Simulation summary

1. rutile O$_{2}$Sn, Al-for-Sn substitution, Δμ at the growth limit of lowest defect ΔH$_{f}$: r2SCAN with HSE06 band edges (remark: further charges may be stable) formation energy with the Fermi level at midgap 1.73 eV
2. BeLiN [P2$_{1}$/c, #14], native N interstitial: r2SCAN with HSE06 band edges ZPL energy for hole capture by the -1 charge state 2.00 eV, lattice relaxation energy for hole capture by the -1 charge state 0.87 eV, mean energy of the phonons coupled to hole capture by a centre of charge -1 82 meV, Huang–Rhys factor (lower bound) for hole capture in the -1 charge state 10.6, classical nonradiative hole-trapping barrier (defect charge -1 before capture) 0.37 eV, E$_{em}$ (radiative h⁺ capture, initial charge -1) 1.14 eV
3. MgP$_{4}$Si$_{2}$Zn (001) [I$\bar{4}$, #82], half a layer of P termination above ZnSi, from the bulk band edges: r2SCAN ionisation energy 6.06 eV
4. MgMnV(PO4)2F2 [P-1], (010) surface, ending in 3 O over P: r2SCAN work function φ 5.48 eV
5. LaPS4 [I41/acd], N on S's site, site 32g at 0.07 0.0 0.84, in the growth that favours it most: r2SCAN+rVV10 with HSE06 band edges formation energy in the +1 charge state with the Fermi level at the valence band maximum 2.22 eV, formation energy in the 0 charge state with the Fermi level at the valence band maximum 2.38 eV, formation energy in the -1 charge state with the Fermi level at the valence band maximum 3.28 eV
6. LaIr3B2 [P6/mmm], (0001) surface, ending in half a plane of Ir over LaB2: r2SCAN surface energy per unit area 1.77 J m-2
7. Ca3Al2N4 [P21/c], (010) surface, ending in N over CaAl: r2SCAN surface energy per unit area 1.54 J m-2
8. TaW$_{3}$ [P4/mmm, #123], neutral W vacancy, Wyckoff position 2e at (0, 0.5, 0.5), W-rich limit: r2SCAN ΔE$_{f}$ without atomic relaxation 4.17 eV, total magnetic moment change ΔM 0.0 Bohr magnetons
9. BaMg$_{3}$N$_{4}$Ti [Cm, #8], O-for-N substitution, Wyckoff position 2a (0.25, 0, 0.85): HSE06 (remark: further charges may be stable) (+/0) donor level above the valence band 3.29 eV, (+/0) donor level below the conduction band 0.04 eV
10. CdMg$_{2}$Se$_{3}$ [Cc, #9], electron self-trapping: r2SCAN+rVV10 (remark: no self-trapped carrier was found) polaron binding energy 0.00 eV
11. rock salt AsPr, dilute limit of Si doping: r2SCAN+rVV10 (remark: it replaces As) dissolution energy at saturation 0.81 eV, solute-induced volume change 0.1 Å³ per solute atom
12. Rh$_{5}$Ti$_{3}$ (100) [Pbam, #55], Rh termination above Ti: r2SCAN surface energy per unit area 2.56 J m-2
13. C$_{6}$H$_{8}$Li$_{2}$O$_{4}$ (001) [P$\bar{1}$, #2], H termination above H and 2 H: r2SCAN+rVV10 shift of the outer H atoms toward the vacuum, relative to the slab midplane -0.06 Å
14. theta-Al$_{2}$O$_{3}$, Ga-for-Al substitution: HSE06 (remark: at or just beyond a band edge in HSE06) (0/-) acceptor level above the valence band 6.81 eV, (0/-) acceptor level below the conduction band -0.24 eV
15. GaSbAs (11.1% As) [F$\bar{4}$3m, #216], randomly mixed alloy: r2SCAN+rVV10 volume 27.7 Å³ per atom
16. Al$_{2}$BiSb (101) [I$\bar{4}$2d, #122], half a layer of Bi termination above Al, from the bulk band edges: HSE06 electron affinity 3.37 eV
17. hexagonal Y2O2S [P-3m1], interstitial O, in the growth that favours it most: r2SCAN with HSE06 band edges formation energy with the Fermi level at midgap 1.22 eV
18. PrSbTe [P4/nmm], (100) surface, ending in half a plane of PrSbTe over PrSbTe: r2SCAN+rVV10 surface energy per unit area 1.00 J m-2
19. inverse perovskite InNTb$_{3}$ (100), TbIn termination above Tb$_{2}$N: r2SCAN work function φ 3.14 eV
20. α-GaN, Mn-for-Ga substitution next to a Mg-for-Ga substitution: HSE06 pairing energy (energy cost of separating the pair) for Mg$_\text{Ga}^{-}$ + Mn$_\text{Ga}^{2+}$ ⇌ (Mg$_\text{Ga}$–Mn$_\text{Ga}$)$^{+}$ 1.05 eV, pairing energy (energy cost of separating the pair) for Mg$_\text{Ga}^{-}$ + Mn$_\text{Ga}^{+}$ ⇌ (Mg$_\text{Ga}$–Mn$_\text{Ga}$)$^{0}$ 0.64 eV, pairing energy (energy cost of separating the pair) for Mg$_\text{Ga}^{-}$ + Mn$_\text{Ga}^{0}$ ⇌ (Mg$_\text{Ga}$–Mn$_\text{Ga}$)$^{-}$ 0.18 eV, pairing energy (energy cost of separating the pair) for Mg$_\text{Ga}^{-}$ + Mn$_\text{Ga}^{-}$ ⇌ (Mg$_\text{Ga}$–Mn$_\text{Ga}$)$^{2-}$ -0.49 eV
21. monoclinic HfO$_{2}$, F interstitial defect next to a Sc-for-Hf substitution: HSE06 (remark: the host may rearrange around Sc_Hf–F_i(-1); Sc_Hf–F_i can rearrange into a lower defect; the host may rearrange around F_i(0); F_i can rearrange into a lower defect) pairing energy (energy cost of separating the pair) for Sc$_\text{Hf}^{-}$ + F$_\text{i}^{0}$ ⇌ (Sc$_\text{Hf}$–F$_\text{i}$)$^{-}$ 0.22 eV
22. C5H3ClCuNS [P21/c], (001) surface, ending in H over H, C (out of CH), C (out of CN), Cl (out of CSCl), C, C, CS (out of CSCl), N (out of CN), H (out of CH), Cu and H, from the bulk band edges: HSE06 electron affinity 2.69 eV
23. Na$_{4}$CP$_{2}$O$_{7}$·2H$_{2}$O [P$\bar{4}$, #81], neutral C vacancy, carbon-rich environment: r2SCAN+rVV10 defect formation energy -2.28 eV
24. scheelite-type IKO$_{4}$, Ca-for-K substitution: r2SCAN with HSE06 band edges (remark: further charges may be stable) no. of unpaired electrons for defect charge +1 0.00, no. of unpaired electrons for defect charge 0 1